Calculated properties

crystal  symmetry  system  theory  result
In2AlAs2Sb  Cm  (010) surface plane, film 4.3 angstroms in thickness  TASK  calculated band gap 2.25 eV
GdNbO4  C2/c  N substituting for O (3-fold site), 1/16 substitution  DFT-PBEsol  lattice constant a 7.119 Å; lattice constant b 11.05 Å; lattice constant c 5.105 Å; mean distance from the doped site to its nearest neighbour 1.911 Å; change in volume per atom 0.796 %
Mg5Rh4Ga2  P-1  neutral Rh vacancy (11-fold site), 33-atom cell  r2SCAN+D3(BJ)  density of states within about 0.4 eV of the Fermi level 0.274 states/eV per atom
YCsSe2  R-3m  -  DFT-PBEsol  lattice constant a 4.187 Å; lattice constant c 24.68 Å; density 5.049 g/cm³; mean distance to the nearest neighbour 3.033 Å; mean distance from Y to its 6 nearest neighbours 2.869 Å